Computed values

At the EAM (force field) level, hexagonal FeCoPt in No. 194 (at a pressure of 1.5 GPa) shows a volume per atom of 11.8 Å³ per atom.